Calculated properties

1. gas-phase reaction Pb(OtBu)4 → Pb(OH)(OtBu)3 + Me2C=CH2: ωB97M(2)//ωB97M-V (remark: not checked against measurements) enthalpy of activation at 298 K (one step) 232.5 kJ/mol
2. adsorbed CH3CH2NHCH3 on the Ni-terminated (100) surface of δ-Ni2Si (axis convention b < a < c): RPBE//rev-vdW-DF2 (remark: the same calculation in rev-vdW-DF2 missed its lab check on binding energies) free energy of adsorption with harmonic vibrational contributions at 200 °C and 10 Pa 0.70 eV, free energy of adsorption with harmonic vibrational contributions at 300 °C and 10 Pa 0.96 eV, free energy of adsorption with harmonic vibrational contributions at 400 °C and 10 Pa 1.22 eV
3. wurtzite GaN with Er on 50% of the cation sites, stress-free, one quasi-random Ga24Er24N48 cell: r2SCAN (remark: not checked against measurements) c-axis longitudinal speed of sound under open-circuit conditions 5.15 km s⁻¹
4. Zn-Hf co-doped wurtzite Al0.67Sc0.33N with 2.08% Zn and 2.08% Hf on the cation sites, unstressed single-domain crystal, disorder represented by a single Al30Sc16HfZnN48 quasirandom cell: PBEsol (remark: not checked against measurements) C11 290 GPa, C12 150 GPa, C13 133 GPa, C33 177 GPa, C44 95 GPa
5. amorphous indium gallium zinc oxide with an atomic ratio of In:Ga:Zn = 1:1:4, Zn atom (bonded to 4 O at 1.89 to 2.01 Å), defect-free quenched configuration #1: r2SCAN (remark: such values missed their lab check; a learned potential made the glass) ⁶⁷Zn NMR quadrupolar coupling parameter C_Q 12.7 MHz, η_Q 0.10
6. amorphous indium zinc oxide with an atomic In:Zn ratio of 5:1, O atom (bonded to 4 In; 4.00 Å from the defect) at an O vacancy (charge 0; the missing O was bonded to 3 In; nearest metals In at 1.9 Å, In at 2.5 Å, In at 2.5 Å, In at 3.1 Å and In at 3.3 Å): HSE06 on r2SCAN geometries (remark: such values missed their lab check; a learned potential made the glass; it may ionize in a larger cell) ¹⁷O QCC (C_Q) 2.77 MHz
7. N2 on amorphous SiO2 with 4.1 Si-CH3 groups/nm², molecular adsorption, coverage 0.69 nm⁻²: ωB97M-V//r2SCAN+rVV10 (remark: not checked against measurements; one small patch, and a learned potential made the glass) adsorption energy (negative if bound) -0.20 eV
8. reactant complex of the gas-phase ligand exchange WH2Cp2 + Zn(C2H5)2 → WH(C2H5)Cp2 + ZnH(C2H5), spin-zero state: r2SCAN-D4//ωB97X-D3(BJ) (remark: not checked against measurements) enthalpy change from the free reactants at 298 K -42.1 kJ/mol
9. Zr_Mo with an adjacent Se vacancy in freestanding single-layer 2H-MoSe2: r2SCAN+rVV10 (remark: such values missed their lab check) ε(+1/0) − E_v -0.19 eV, E_c − ε(+1/0) 1.76 eV, ε(+1/0) vs. vacuum -5.77 eV, ε(0/−1) − E_v 0.61 eV, E_c − ε(0/−1) 0.96 eV, ε(0/-1) vs. vacuum -4.97 eV
10. Si-I, substitutional Ta atom, zero net charge, N↑ − N↓ = 1: HSE06 (partly with r2SCAN force constants) + T-matrix (remark: not checked against measurements; leaves out scattering by the defect's spin or reorientation; rough, as its electronic state depends on the k-points) phonon-scattering resonance frequency f_res 1.9 THz
11. amorphous indium zinc oxide with an atomic In:Zn ratio of 1:1, O atom (bonded to 2 In and 2 Zn at 2.06 to 2.27 Å), defect-free quenched configuration #3: HSE06 on r2SCAN geometries (remark: such values missed their lab check; a learned potential made the glass) ¹⁷O QCC (C_Q) 1.64 MHz
12. β-Si3N4(0001) with 6.0 OH/nm² and 6.0 NH/nm², trichloro(cyclopentadienyl)hafnium adsorbed, supercell area of 1.50 nm²: rev-vdW-DF2//r2SCAN+rVV10 (remark: not checked against measurements; includes a surface proton's move; the slab has a lower form) molecular adsorption energy (negative if bound) -0.98 eV
13. gas-phase reaction AsEt3 + NH3 → AsEt2(NH2) + C2H6: PBE0-D3(BJ) (remark: not checked against measurements) enthalpy of reaction at 298 K -3.8 kJ/mol, entropy change of the reaction at 298 K and 1 bar 12 J/(mol K)
14. gaseous Sb(SH), name: (sulfanyl)antimony: CCSD(T)//ωB97X-D3(BJ) (remark: not checked against measurements) vertical IE 7.88 eV, ionization energy (adiabatic) 7.87 eV, E(neutral) − E(anion) with both at the neutral equilibrium geometry 1.34 eV, electron affinity E(optimized neutral) − E(optimized anion) 1.42 eV, negative-ion vertical detachment energy 1.43 eV
15. clean RuAl(110), C atom (in CO; bonded to O, and to Ru of the surface) of reacted COS (split into CO (on Ru) and S (on Al and Ru)), adsorbed at a surface density of 1.00 × 10¹⁴ per cm²: RPBE ΔSCF on r2SCAN+rVV10 geometries (remark: not checked against measurements; other products may be lower) ΔBE(C 1s) vs. C bonded to O and S in COS(g), bare-surface work function added -4.93 eV
16. otherwise adsorbate-free Si(001)-(2×1), reaction PH2* → PH* + H* (decomposition of an adsorbed fragment; the group's H moves to a surface Si atom that is two bonds from its site, and its P atom bonds to a surface Si atom that is two bonds from its site) at the two atoms of one dimer (Ge-PH2 and Ge-H), surface supercell of 2.36 nm²: transition-state theory on HSE06-D3(BJ)//r2SCAN+rVV10 (remark: r2SCAN+rVV10 missed its lab check on barriers; a bare dimer is flat rather than buckled in some state) log10 k (k in s⁻¹) at 400 °C 5.5, log10 k (k in s⁻¹) at 600 °C 7.1, log10 k (k in s⁻¹) at 800 °C 8.2, log10 k (k in s⁻¹) at 1000 °C 8.9
17. organosilicate glass (SiCOH) with CH2 as a quarter of its bridges (modelled as Si32C16O48H32), reaction Si-C + HCl → Si-Cl + H-C of one molecule with one Si-C bond, at one 1.87 Å bond picked for a low transition state, with the attacked Si bonded to 2 O and 2 C, and the leaving C to 2 H and 2 Si at angles of 108°, 108° and 120° to the bond, at the transition state: r2SCAN+rVV10 (remark: the glass is a bond-switching model) imaginary-mode wavenumber with the rest of the host held rigid 42 1/cm, r(Si_attacked–C_leaving) 2.55 Å, distance of the molecule's chlorine atom from the attacked silicon atom 3.08 Å, interatomic distance between the reacting molecule's Cl and the migrating H 2.22 Å, leaving C–transferred H separation 1.14 Å
18. dissociative attachment process e + ScFCl2 → Cl + ScFCl⁻ in the gas phase: PBE0-D3(BJ)//ωB97X-D3(BJ) (remark: not checked against measurements) thermochemical threshold E_th(0 K) 3.96 eV
19. aqueous Si-Si bond breaking by H2O with the aid of 1,2-diaminoethane for silicon modeled as a Si(SiH3)(OH)2-SiH3 cluster, 3 additional explicit water molecules, 1 M etchant, associative mechanism: PBE0-D3(BJ)/SMD//B3LYP-D4 (remark: this method missed its lab check) relative Gibbs energy of the pre-reactive complex (25 °C, separated reactants as zero) -7.8 kJ/mol, Gibbs free energy of the first transition state (Si-O bond formation and 2 H transfers) relative to the separated reactants at 25 °C 50.3 kJ/mol, relative Gibbs energy of intermediate 1 (adduct, 25 °C, separated reactants = 0) 25.5 kJ/mol, Gibbs energy change from the separated reactants to transition state 2 (Si–Si bond scission) at 25 °C 29.9 kJ/mol, G_rel of intermediate 2 after bond scission and attachment of a new group to the center (25 °C, reference: separated reactants) -2.5 kJ/mol, free energy of the third activated complex (H transfer) relative to the sum of the individual reactant free energies at 25 °C -3.8 kJ/mol
20. gas-phase reaction cyclo[CH(CH2CH3)CH2CH2CH2CH2CH2] → cyclo[C(CHCH3)CH2CH2CH2CH2CH2] + H2: rev-vdW-DF2//PBE0-D3(BJ) (remark: not checked against measurements) enthalpy of reaction at 298 K 101.9 kJ/mol
21. gas-phase reaction e + CH2F → CHF + H⁺ + 2e: B2GP-PLYP-D3(BJ)//ωB97X-D3(BJ) (remark: not checked against measurements) thermochemical threshold E_th(0 K) 17.69 eV
22. rock-salt TiN (space group Fm-3m): r2SCAN+rVV10//rev-vdW-DF2 (remark: not checked against measurements) formation enthalpy -2.03 eV/atom; vs observed: formation enthalpy = -336.4 kJ/mol, or -1.7432 eV/atom (298 K)
23. α-Co, Co-vacancy-assisted migration of Co-site Ge, path: the lowest for long-range travel: RPBE (remark: a rival form or path lies close; this method missed its lab check) volume of migration, defined as +∂E_m/∂p 1.9 Å^3, slope of migration energy vs. tensile biaxial strain in the (001) plane -33 meV/%, min. dE_m/dε over orientations (uniaxial stress ∥ [100], tensile ε > 0) -38 meV/%, max. dE_m/dε over orientations (uniaxial stress ∥ [100], tensile ε > 0) 49 meV/%
24. gaseous TiC10H27N3Si in the saturated vapor over solid Ti2(C6H15NSi)2(NMe2)4 (C6H15NSi has SMILES CC(C)(C)[Si](C)(C)[N-2]), crystal of discrete molecules packed in P21/c, 2 f.u. in the primitive cell: r2SCAN-D4//rev-vdW-DF2 (remark: the same calculation in rev-vdW-DF2 missed its lab check on differences between like compounds; melting and decomposition are ignored; this method overstates metal-organics' vapor pressures, on average over tenfold) gas-phase mole fraction at the 1 Torr saturation temperature 9.3e-22
25. addition reaction WO2Cl2 + SiH2Cl2 → WO(SiH2ClO)Cl3 in the gas phase: ωB97M-V//ωB97X-D3(BJ) (remark: not checked against measurements) ΔH_rxn at 298 K -60.6 kJ/mol, Gibbs free energy of reaction at 100 °C and 1 bar 3.4 kJ/mol, Gibbs free energy of reaction at 200 °C and 1 bar 21.5 kJ/mol, Gibbs free energy of reaction at 300 °C and 1 bar 39.5 kJ/mol, Gibbs free energy of reaction at 400 °C and 1 bar 57.5 kJ/mol
26. amorphous InGaZnO4 of low density (5.53 g/cm³), In atom (bonded to 5 O at 2.05 to 2.34 Å), defect-free, quenched sample 7: LAK on r2SCAN geometries (remark: such values missed their lab check, which had only other elements; a learned potential made the glass) indium-115 quadrupolar coupling C_Q -271 MHz
27. dissociative attachment process e + MoCl3Br → Br + MoCl3⁻ in the gas phase: ωB97M-V//ωB97X-D3(BJ) (remark: not checked against measurements) thermochemical threshold E_th(0 K) 0.10 eV
28. gas-phase reaction Mo(OMe)6 + H2O → Mo(OH)(OMe)5 + MeOH: ωB97M-V//PBE0-D3(BJ) (remark: not checked against measurements) enthalpy of reaction at 298 K 15.0 kJ/mol, Gibbs free energy of reaction at 298 K and 1 bar 10 kJ/mol, Gibbs free energy of reaction at 500 K and 1 bar 5 kJ/mol, Gibbs free energy of reaction at 700 K and 1 bar 0.0 kJ/mol
29. the reaction MoF4* → MoF3* + F* on Mo/N-terminated β-Mo2N(001): harmonic transition-state theory on r2SCAN+rVV10//rev-vdW-DF2 (remark: the same calculation in rev-vdW-DF2 missed its lab check on barriers; may include the slab's own magnetism) log10 k_fwd (s⁻¹) at 200 °C 1.4, log10 k_fwd (s⁻¹) at 300 °C 3.4, log10 k_fwd (s⁻¹) at 400 °C 4.9
30. single Mo adatom on the Os(0001) surface: transition-state theory on r2SCAN+rVV10 (remark: this method missed its lab check on barriers) jump rate per path along the easiest diffusion direction at 25 °C 120 s⁻¹, jump rate per path along the easiest diffusion direction at 100 °C 14000 s⁻¹, jump rate per path along the easiest diffusion direction at 250 °C 3.5e+06 s⁻¹, jump rate per path along the easiest diffusion direction at 400 °C 7.5e+07 s⁻¹
31. interstitial H in amorphous In-Ga-Sn oxide (In:Ga:Sn = 4:1:1), charge +1, as a hydroxyl whose O is bonded to In at 2.17 Å, In at 2.19 Å, In at 2.45 Å, with the next O 1.46 Å from H: r2SCAN (remark: a learned potential made the glass; this method's wavenumbers just missed their lab check) harmonic vibrational frequency of the O-H stretch 2533 1/cm, O–H bond length 1.025 Å, Bader charge on H 0.62 e
32. CCO* → CO* + C* on Rh(211): harmonic transition-state theory on optB88-vdW//rev-vdW-DF2 (remark: the same calculation in rev-vdW-DF2 missed its lab check on barriers) log10 k_fwd (s⁻¹) at 200 °C 8.7, log10 k_fwd (s⁻¹) at 300 °C 9.5, log10 k_fwd (s⁻¹) at 400 °C 10.1, log10 of the site-normalized backward rate constant in s⁻¹ at unit coverages, 300 °C 0.9